Mg<sub>2</sub>NbB<sub>6</sub> (space group P6/mmm, No. 191) by r2SCAN → field gradient Vzz (Mg) 0.14 ×10²¹ V/m², field gradient's asymmetry (Mg) 0.00, quadrupole coupling size (Mg) 0.669 MHz, highest NQR line (Mg) 0.201 MHz, field gradient Vzz (Nb) 5.25 ×10²¹ V/m², field gradient's asymmetry (Nb) 0.00